- 4H-SiC in P63mc, B on C's site next to P on C's site, 4H polytype, charge +1, spin 1/2, on the quasi-cubic site of C and the quasi-cubic site of C, about C1 symmetry, nucleus: Si with 4 C at 1.88 to 1.90 Å, 4.76 Å from the atom with the most spin: r2SCAN on HSE06 geometries (remark: the isotropic part lacks core polarization) Si-29 contact hyperfine constant -6.40 MHz, ²⁹Si anisotropic hyperfine parameter b (with A∥ = a + 2b) -2.98 MHz